Computed values

Within the study of adsorption in HSE06 (starting from r2SCAN's structures), the (0001) surface of Ti5Mo2Zn2C6 (space group R3m) (remark: on one of two sides that nearly tie) is found to have a hydrogen adsorption energy calculated with the HSE06 hybrid functional of -0.29 eV.

Within the study of adsorption in HSE06 (starting from r2SCAN's structures), a Ga$_2$Al$_5$IrO$_{12}$(100) slab (space group P$\bar{1}$) is found to have a hydrogen adsorption energy calculated with the HSE06 hybrid functional of 1.96 eV.

a 1T-MnO$_2$(0001) slab (slab: large) was studied in the study of adsorption in HSE06 (starting from r2SCAN's structures), where its hydrogen adsorption energy calculated with the HSE06 hybrid functional equals -0.93 eV.

a W$_5$ReSi$_{12}$(001) slab (space group Cmme) was studied in the study of adsorption in HSE06 (starting from r2SCAN's structures), where its hydrogen adsorption energy calculated with the HSE06 hybrid functional equals -0.77 eV, its chlorine adsorption energy calculated with the HSE06 hybrid functional equals -0.75 eV and its E$_{ads}$(H) − E$_{ads}$(Cl) (HSE06) equals -0.01 eV.

The (001) surface of Ta3Mo2Bi2 (space group I4/mmm) was studied in the study of adsorption in HSE06 (starting from r2SCAN's structures), where its hydrogen adsorption energy calculated with the HSE06 hybrid functional equals 0.52 eV.

Within the study of adsorption in HSE06 (starting from r2SCAN's structures), a MoGaAl(010) slab (space group Cmcm) is found to have a hydrogen adsorption energy calculated with the HSE06 hybrid functional of -0.29 eV.

Within the study of adsorption in HSE06 (starting from r2SCAN's structures), the (010) surface of La2Pt8As (space group Amm2) is found to have a hydrogen adsorption energy calculated with the HSE06 hybrid functional of -1.05 eV.

Within the study of adsorption in HSE06 (starting from r2SCAN's structures), a Cu$_7$S$_4$(100) slab (space group P$\bar{4}$3m) is found to have a hydrogen adsorption energy calculated with the HSE06 hybrid functional of -0.55 eV.

Within the study of adsorption in HSE06 (starting from r2SCAN's structures), a Ti$_3$C$_2$N(10$\bar{1}$4) slab (space group P$\bar{3}$m1) is found to have a hydrogen adsorption energy calculated with the HSE06 hybrid functional of -0.46 eV, a chlorine adsorption energy calculated with the HSE06 hybrid functional of -1.28 eV and an E$_{ads}$(H) − E$_{ads}$(Cl) (HSE06) of 0.82 eV.

a Sc$_8$Hf$_7$WN$_{16}$(10$\bar{1}$4) slab (space group R$\bar{3}$m) was studied in the study of adsorption in HSE06 (starting from r2SCAN's structures), where its hydrogen adsorption energy calculated with the HSE06 hybrid functional equals -0.62 eV, its nitrogen adsorption energy calculated with the HSE06 hybrid functional equals -0.96 eV and its E$_{ads}$(H) − E$_{ads}$(N) (HSE06) equals 0.34 eV.

Within the study of adsorption in HSE06 (starting from r2SCAN's structures), a Mn$_{13}$Ge$_2$I$_{24}$(0001) slab (space group P$\bar{3}$) (slab: large) is found to have a hydrogen adsorption energy calculated with the HSE06 hybrid functional of -0.38 eV.

Within the study of adsorption in HSE06 (starting from r2SCAN's structures), a Hf$_{10}$TaNbSi$_{20}$As$_4$(100) slab (space group P$\bar{1}$) is found to have a hydrogen adsorption energy calculated with the HSE06 hybrid functional of -0.33 eV, an energy of adsorption of OH from the Heyd–Scuseria–Ernzerhof (HSE06) functional of 0.17 eV and a HSE06 adsorption energy difference E$_{ads}$(H) − E$_{ads}$(OH) of -0.50 eV.

a TaW$_2$Au(001) slab (space group P4/nmm) was studied in the study of adsorption in HSE06 (starting from r2SCAN's structures), where its hydrogen adsorption energy calculated with the HSE06 hybrid functional equals -0.20 eV.

Within the study of adsorption in HSE06 (starting from r2SCAN's structures), a BiScO$_4$(11$\bar{1}$) slab (space group P2/c) is found to have a hydrogen adsorption energy calculated with the HSE06 hybrid functional of -2.81 eV.

a CdGeO$_3$ ilmenite(0001) slab (space group R$\bar{3}$) was studied in the study of adsorption in HSE06 (starting from r2SCAN's structures) (remark: at this coverage), where its hydrogen adsorption energy calculated with the HSE06 hybrid functional equals 0.45 eV.

a Cu$_7$Pd$_{24}$InS$_{14}$(001) slab (space group Cm) was studied in the study of adsorption in HSE06 (starting from r2SCAN's structures), where its hydrogen adsorption energy calculated with the HSE06 hybrid functional equals -0.45 eV.

The (100) surface of CuInSiSe4 (space group I-4) was studied in the study of adsorption in HSE06 (starting from r2SCAN+rVV10's structures), where its hydrogen adsorption energy calculated with the HSE06 hybrid functional equals 0.59 eV.

a Ni$_3$In$_2$Sb(0001) slab (space group P6/mmm) was studied in the study of adsorption in HSE06 (starting from r2SCAN's structures), where its hydrogen adsorption energy calculated with the HSE06 hybrid functional equals -0.65 eV, its sulfur adsorption energy calculated with the HSE06 hybrid functional equals -0.91 eV and its E$_{ads}$(H) − E$_{ads}$(S) (HSE06) equals 0.26 eV.

Within the study of adsorption in HSE06 (starting from r2SCAN's structures), a Nd$_2$ThO$_4$Te(001) slab (space group P4/mmm) is found to have a hydrogen adsorption energy calculated with the HSE06 hybrid functional of 1.24 eV.

Within the study of adsorption in HSE06 (starting from r2SCAN's structures), the (010) surface of NaYSiO4 (space group Pnma) is found to have a hydrogen adsorption energy calculated with the HSE06 hybrid functional of 0.90 eV.

The (110) surface of Sc2BC2 (space group I4/mmm) was studied in the study of adsorption in HSE06 (starting from r2SCAN's structures), where its hydrogen adsorption energy calculated with the HSE06 hybrid functional equals -0.69 eV, its energy of adsorption of CO from the Heyd–Scuseria–Ernzerhof (HSE06) functional equals -1.32 eV and its HSE06 adsorption energy difference E$_{ads}$(H) − E$_{ads}$(CO) equals 0.64 eV.

a Ta$_3$Ru$_{12}$Ga$_{10}$Ge(010) slab (space group Cmmm) was studied in the study of adsorption in HSE06 (starting from r2SCAN's structures), where its hydrogen adsorption energy calculated with the HSE06 hybrid functional equals -0.23 eV, its energy of adsorption of CO from the Heyd–Scuseria–Ernzerhof (HSE06) functional equals -0.14 eV and its HSE06 adsorption energy difference E$_{ads}$(H) − E$_{ads}$(CO) equals -0.08 eV.

a TiTaV$_2$O$_9$I(001) slab (space group P4/n) (slab: large) was studied in the study of adsorption in HSE06 (starting from r2SCAN+rVV10's structures), where its hydrogen adsorption energy calculated with the HSE06 hybrid functional equals -0.54 eV.

Within the study of adsorption in HSE06 (starting from r2SCAN's structures), a CrB-type NiB(010) slab is found to have a hydrogen adsorption energy calculated with the HSE06 hybrid functional of -0.25 eV, an energy of adsorption of CO from the Heyd–Scuseria–Ernzerhof (HSE06) functional of -0.90 eV and a HSE06 adsorption energy difference E$_{ads}$(H) − E$_{ads}$(CO) of 0.65 eV.

a Hf$_4$O$_2$N$_3$(0001) slab (space group R$\bar{3}$m) was studied in the study of adsorption in HSE06 (starting from r2SCAN's structures), where its hydrogen adsorption energy calculated with the HSE06 hybrid functional equals 0.62 eV.

Within the study of adsorption in HSE06 (starting from r2SCAN's structures), the (001) surface of Hf17Ge18 (space group P21) (remark: on one of two sides that nearly tie) is found to have a hydrogen adsorption energy calculated with the HSE06 hybrid functional of -0.22 eV and an E$_{ads}$(H) − E$_{ads}$(N) (HSE06) of 0.76 eV.

Within the study of adsorption in HSE06 (starting from r2SCAN+rVV10's structures), a CsRb$_2$VSe$_3$S(010) slab (space group Pnma) (slab: large) is found to have a hydrogen adsorption energy calculated with the HSE06 hybrid functional of 0.20 eV.

a CuAlSi$_2$P$_4$(010) slab (space group Pc) (slab: large) was studied in the study of adsorption in HSE06 (starting from r2SCAN's structures), where its hydrogen adsorption energy calculated with the HSE06 hybrid functional equals -0.41 eV.

an AgAlSiTe$_4$(100) slab (space group I$\bar{4}$) (slab: large) was studied in the study of adsorption in HSE06 (starting from r2SCAN+rVV10's structures) (remark: at this coverage), where its hydrogen adsorption energy calculated with the HSE06 hybrid functional equals 0.13 eV.

Within the study of adsorption in HSE06 (starting from r2SCAN's structures), the (010) surface of NiP (space group Pbca) is found to have a hydrogen adsorption energy calculated with the HSE06 hybrid functional of -0.47 eV, an energy of adsorption of CO from the Heyd–Scuseria–Ernzerhof (HSE06) functional of -0.80 eV and a HSE06 adsorption energy difference E$_{ads}$(H) − E$_{ads}$(CO) of 0.34 eV.

Within the study of adsorption in HSE06 (starting from r2SCAN's structures), a TaW$_2$Ge(001) slab (space group P4/nmm) is found to have a hydrogen adsorption energy calculated with the HSE06 hybrid functional of 0.07 eV.

Within the study of adsorption in HSE06 (starting from r2SCAN's structures), a BeAl$_2$SiAs$_4$(102) slab (space group I$\bar{4}$2m) (slab: large) is found to have a hydrogen adsorption energy calculated with the HSE06 hybrid functional of -0.28 eV.